Calculated properties

(100)-oriented orthorhombic Zn$_{2}$AlNO$_{2}$ surface (Cmc2$_{1}$), 4.7 Å slab by PBEsol+D3(BJ) -> ionization energy 5.47 eV
(110)-oriented orthorhombic Cu$_{2}$HgGeSe$_{2}$Te$_{2}$ surface (Fmm2), 6.0 Å slab by LDA -> ionization energy 5.11 eV
(100)-oriented orthorhombic In$_{3}$N$_{2}$P surface (Imm2), 5.6 Å slab by HSE -> ionization energy 5.55 eV
(001)-oriented monoclinic CsTiTe$_{2}$ surface (C2/c), 5.9 Å slab by GGA-PBEsol -> ionization energy 3.83 eV
(100)-oriented tetragonal CaMgP surface (I4/mmm), 8.2 Å slab by r²SCAN+D4 -> ionization energy 3.18 eV
(11$\bar{2}$0)-oriented rhombohedral HgIn$_{4}$As$_{4}$Se surface (R3m), 4.3 Å slab by r²SCAN -> ionization energy 5.45 eV
(010)-oriented monoclinic Ga$_{3}$Al$_{2}$N$_{2}$P$_{3}$ surface (Cm), 7.1 Å slab by r²SCAN -> ionization energy 5.70 eV
Rb2LiCrBr6 (P-3m1), (10-10) surface, 12.6 Å film by HSE -> ionization energy 6.50 eV
(100)-oriented tetragonal Ba$_{2}$Y$_{2}$Ge$_{2}$O surface (I4/mmm), 4.6 Å slab by HSE -> ionization energy 1.90 eV
(001)-oriented monoclinic FeAsO$_{4}$ surface, 11.0 Å slab by vdW-DF (remark: not the ground state) -> ionization energy 6.20 eV
(010)-oriented monoclinic ZrPdGe surface (P2$_{1}$/m), 3.9 Å slab by HSE (remark: doubtful: this k-mesh is coarse for a metal) -> ionization energy 4.68 eV
(11$\bar{2}$0)-oriented trigonal SrCu$_{2}$Se$_{2}$ surface (P$\bar{3}$m1), 4.1 Å slab by HISS -> ionization energy 4.69 eV
(100)-oriented triclinic ScSeS surface (P$\bar{1}$), 7.4 Å slab by HSE -> ionization energy 4.96 eV
Y2CS (P63/mmc), (11-20) surface, 7.3 Å film by HSE -> ionization energy 3.58 eV
(11$\bar{2}$0)-oriented trigonal CaY$_{2}$Te$_{3}$ surface (P$\bar{3}$m1), 4.4 Å slab by r²SCAN -> ionization energy 2.94 eV
(010)-oriented orthorhombic LaO$_{2}$ surface (Amm2), 7.4 Å slab by HISS -> ionization energy 5.39 eV
(100)-oriented tetragonal BaAlSiF surface (P4/nmm), 8.4 Å slab by HSE -> ionization energy 3.58 eV
(11$\bar{2}$0)-oriented hexagonal SrHOBr surface (P6$_{3}$mc), 8.3 Å slab by WC -> ionization energy 5.78 eV
(110)-oriented tetragonal KIn$_{2}$ClBr$_{2}$ surface (I4/mmm), 9.6 Å slab by HSE -> ionization energy 4.88 eV
(001)-oriented orthorhombic Na$_{3}$Ca$_{2}$BiO$_{6}$ surface (Fddd), 14.9 Å slab by LDA -> ionization energy 4.15 eV
BaMg2Bi2 (I4/mmm), (101) surface, 17.6 Å film by r²SCAN -> ionization energy 4.50 eV
GeSi2 (Pmna), (001) surface, 11.0 Å film, hydrogen-capped by HSE -> ionization energy 5.04 eV
La2OS2, (010) film, about 8 Å thick (on the ordered crystal's own axes) by GGA-PBEsol -> ionization energy 4.78 eV
Ag2PbMnCl6 (R-3), (10-10) surface, 7.7 Å film by HSE -> ionization energy 7.49 eV